DFT results

We ran r²SCAN with semicore states on an O atom (bonded to 1 In, 1 Ga and 2 Zn at 1.86 to 2.31 Å) in amorphous InGaZnO4 of low density (4.75 g/cm³) (defect-free, quenched sample 5) (remark: such values missed their lab check; a learned potential made the glass) and found that its C_Q(¹⁷O) is 3.44 MHz. When interstitial Si in BN (space group F-43m) (in the growth that favours it most, with chemical potentials relative to the elements of 0 eV for Si) is calculated with r²SCAN with HSE06 band edges (remark: a lower state may be missing; the guest may have taken a host atom's site; an unsure finite-size correction; not checked against measurements), the formation energy (charge +2, Fermi level at VBM) is 7.55 eV and the energy of defect formation with the Fermi level at the gap centre is 13.34 eV. We ran LDA on r²SCAN+rVV10 geometries on a shorted capacitor of tetragonal (P4mm) BaTiO3 (001) between Co-ended CoAl(001) electrodes (16 cation planes thick, ending in TiO2 below and BaO above, CsCl-type CoAl strained to fit the film, abrupt single-domain model, at the bottom electrode) (remark: the same calculation in r2SCAN+rVV10 missed its lab check; carriers spilled into the film in r2SCAN+rVV10, so barriers and fields reflect a pinned band edge, not the interface; sensitive to spin; includes any change in the interface's bonding) and found that its n-type SBH difference between polarization states (away from minus toward the electrode) is 0.55 eV. When Zn at the coincidence interface of Cu(111) with N-terminated WC-type TaN(0001) (one solute atom per 0.66 nm², matched at 4:3 surface cells, rotated by 30°, TaN strained by -0.6% and -0.6%) is calculated with RPBE (remark: not checked against measurements; an idealized interface, with no sites tried inside the TaN), the ΔE<sub>seg</sub> for the most stable segregation site, bulk Cu substitutional reference (negative = attractive) is -0.06 eV. When Ga on Al's site next to a vacancy of N in wurtzite AlN (space group P63mc) (charge +1, atom: N with 3 Al at 1.88 to 1.90 Å and 1 Ga at 1.96 Å, 2.0 Å from the defect) is calculated with r²SCAN ΔSCF (remark: such values missed their lab check), the binding-energy shift of the N 1s photoemission peak from its position in the defect-free material is 0.43 eV, the N 1s initial-state CLS vs. defect-free bulk is 0.71 eV and the screening contribution to the N 1s binding-energy shift with respect to the pristine crystal is -0.28 eV. We ran r²SCAN on amorphous indium zinc oxide (In:Zn = 1:1) with self-trapped holes forming a peroxide defect of charge +2 (charge +2, as a peroxide ion, with O bonded to Zn at 1.99 Å, Zn at 1.99 Å, Zn at 2.46 Å, and O bonded to Zn at 1.96 Å, In at 2.33 Å) (remark: a learned potential made the glass; the holes would rather be in the valence band) and found that its O–O bond distance is 1.496 Å, its maximum harmonic wavenumber ν̃_max of the defect atoms, host held fixed is 838 cm-1 and its ⟨q<sub>Bader</sub>⟩ of those O atoms is -0.71 e. We ran DD-r²SCAN on Co on Si's site in 4H-SiC (space group P63mc) (in its lowest form at each charge) (remark: not checked against measurements) and found that its charge-state -2 relaxation volume, Fermi level pinned to the valence band edge is 5.4 Å3, its ΔV<sub>rel</sub> (q = -2, E<sub>F</sub> = E<sub>C</sub>) is 4.5 Å3, its gradient of formation energy against tensile biaxial strain, (001) plane, charge -2, p-type limit (E<sub>F</sub> at VBM) is -78 meV/% and its first derivative of the defect formation energy with respect to tensile strain, [100] uniaxial stress, q = -2, Fermi level pinned at the top of the valence band is -31 meV/%. When polar orthorhombic (Pca21) HfO2 with Al on 6.25% of the cation sites and F on 3.12% of the anion sites (stress-free, one quasi-random Hf30Al2O62F2 cell) is calculated with r²SCAN+rVV10, the effective coordination number of fluorine is 2.3 and the mean F bond length is 2.137 Å. When the decomposition of surface-bound Si<sub>3</sub>H<sub>8</sub> to surface-bound SiH<sub>3</sub>SiH<sub>2</sub> and SiH<sub>3</sub> on silicon-terminated tetragonal MoSi<sub>2</sub>(112) is calculated with r²SCAN+rVV10//rev-vdW-DF2 (remark: the same calculation in rev-vdW-DF2 missed its lab check), the intrinsic activation energy of the surface step, from the adsorbed reactant is 0.50 eV and the E<sub>TS</sub> relative to the gas-phase reactant is -0.03 eV. We ran r²SCAN on HSE06 geometries on the V<sub>C</sub>-O<sub>C</sub> complex in diamond (C) (charge -2, spin 1, about Cs symmetry, nucleus: C with 4 C at 1.54 to 1.56 Å, 4.42 Å from the atom with the most spin, mean of 2 alike) and found that its N↑ − N↓ in the atom's Voronoi cell is 0.030 electrons. We ran RPBE//r²SCAN+rVV10 on the reaction Al(CH3)* + F* + Al(CH3)3(g) → Al(CH3)2* + AlF(CH3)2(g) at a top Al atom (originally bonded to 4 F and 2 O) on amorphous AlOF (a-AlOF) (reconstructed surface, 1.39 nm² cell) (remark: not checked against measurements; a state may be metastable; one site of one small amorphous model) and found that its ligand-uptake reaction energy is 0.97 eV. We ran LAK on r²SCAN geometries on an In atom (neighbours O at 2.02, 2.07 and 2.16 Å; nearest metal In at 3.12 Å; 2.83 Å from the defect) with the most spin in its sphere at interstitial H (charge 0; as a hydroxyl; nearest metals Ga at 2.4 Å, Ga at 2.6 Å, In at 2.7 Å, In at 2.8 Å and Ga at 2.8 Å) in non-crystalline In-Ga oxide of metal composition In:Ga = 1:1 (remark: a learned potential made the glass; this form is never the stable one in HSE06) and found that its local s spin magnetization inside the PAW sphere is 0.159 electrons, its p-electron spin moment of the atom within its PAW sphere is 0.120 electrons and its net spin of d character in the atom's projector augmented-wave sphere is -0.004 electrons.